Computed values

PBEsol run on Ge2SnSiO8 (Pm, no. 6), +1% biaxial strain in the (001) plane, other dimensions held finished: computed VBM–CBM gap = 1.4 eV
LDA run on Sr2HfTiO6 (P4/mmm), at 4 GPa finished: average volume per atom = 12 Å³/atom
SevenNet-l3i5 (machine-learned potential) run on InAg (P4/mmm, no. 123), +1% biaxial strain in the (110) plane (remark: doubtful: it relaxed to a cell whose proportions differ from the given one's by over 8%) finished: average volume per atom = 21 Å³/atom
r²SCAN+D3(BJ) run on lithium formate monohydrate (LiCH3O3) (remark: doubtful) finished: average volume per atom = 9 Å³/atom